Calculated properties

crystal, case, method, remark, result
"Si(100)(2×1)-F, one F atop each dimer atom", "etch step (*Ge)(*Si)SiF2 + F2(g) → (*Si)SiF3 + *GeF (F2 breaking the Si-Ge back bond; once the site has reacted with 1 F2; Ge in place of one of the site's Si neighbours), cell area 1.18 nm²", HSE06-D3(BJ)//r2SCAN+rVV10, not checked against measurements, "adsorption energy before reaction (negative if bound) -0.04 eV; reaction energy (from the separated reactants to the product, at the best site found) -6.93 eV"
amorphous SiO2 with 4.1 OH per nm², "etch step (*O)2SiCl2 + HCl(g) → (*O)SiCl3 + *OH (HCl breaking the Si-O back bond; once the site has reacted with 1 HCl), at the Si that starts bonded to O at 1.60, O at 1.61, Cl at 2.03 and Cl at 2.04 Å, whose 1.61 Å bond breaks, 1.45 nm² cell", rev-vdW-DF2//r2SCAN+rVV10, "not checked against measurements; one patch of a glass that a learned potential made; one site of one small amorphous model; the surface is metastable, as it has a lower form", adsorption energy before reaction (negative if bound) -0.40 eV; reaction energy (from the separated reactants to the product) -0.18 eV
fluorine-passivated Si0.5Ge0.5(100)-2×1 surface with a single F bonded to every dimer atom, "etch step (*Ge)(*Si)SiF2 + HF(g) → (*Ge)SiF3 + *SiH (HF breaking the Si-Si back bond; once the site has reacted with 1 F2), at the Si that starts bonded to F at 1.59, F at 1.59, Si at 2.34 and Ge at 2.38 Å, whose 2.34 Å bond breaks, 1.22 nm² cell", HSE06-D3(BJ)//r2SCAN+rVV10 with a ωB97M-V cluster correction, not checked against measurements; one random arrangement of the alloy, adsorption energy before reaction (negative if bound) -0.42 eV; reaction energy (from the separated reactants to the product) -1.30 eV